An O atom (bonded to 1 In, 1 Ga and 1 Zn at 1.80 to 2.10 Å) in amorphous InGaZnO4 (defect-free, quenched sample 8) was studied in r2SCAN (remark: such values missed their lab check; a learned potential made the glass), where its oxygen-17 quadrupolar coupling C_Q equals 5.44 MHz and its electric field gradient asymmetry parameter equals 0.46.